BLiO3Zn (space group P-1) was studied in M06-2X, where its theoretical electronic band gap equals 8.8 eV.
Ti2Rh4SiGe (space group Cmmm) was studied in OFR2, where its theoretical electronic band gap equals 0.0 eV.
Within optB88-vdW, Ag3Se4V (space group P-43m) is found to have a theoretical electronic band gap of 0.6 eV.
Within PBEsol+DMFT, CMo2 (space group P-3m1) is found to have a theoretical electronic band gap of 0.0 eV. In experiments on CMo2 (phase not stated), the band gap is 0 eV (a metal, no gap).
CdN2Pb (space group I-42d) was studied in HSE06 hybrid DFT, where its theoretical electronic band gap equals 0.0 eV.
CSc2 (space group P6_3mc) was studied in HSE06 hybrid DFT, where its theoretical electronic band gap equals 0.0 eV.
Within SCAN+rVV10, 1T-PtS2 (space group P-3m1) is found to have a theoretical electronic band gap of 1.1 eV. In the lab, it shows a band gap of 0.95 eV.
Ge2HfZr (space group R-3m) (on the lattice of HfTiGe2) was studied in r2SCAN meta-GGA, where its theoretical electronic band gap equals 0.0 eV.
AlW (space group P6_3/mmc) was studied in HSE06 hybrid DFT, where its theoretical electronic band gap equals 0.0 eV.
Within HSE06 hybrid DFT, BCu2GaTe4 (space group I-4) (-0.5% uniaxial strain along [100]) is found to have a theoretical electronic band gap of 1.6 eV.
CuLa2NZn (space group P4/mmm) was studied in HSE06 hybrid DFT, where its theoretical electronic band gap equals 0.0 eV.
GeS4Si3Ta4 (space group I-42m) was studied in HSE06 hybrid DFT, where its theoretical electronic band gap equals 0.0 eV.